[r2SCAN+D3(BJ)] Mo2S2SeTe in P3m1, neutral vacancy on the Te sublattice (VTe), 24 atoms/cell: mean outward shift of the defect site's first shell of neighbours = -0.058 Å, largest shift of a host atom = 0.084 Å
[DFT-PBE] NbMoS4 in Cm (remark: doubtful: it includes the strain energy of another functional's geometry): energy of formation = -0.97 eV/atom